gaseous RhHClI(CO)2
functional: ωB97X-D3(BJ)
electric dipole moment: 0.75 D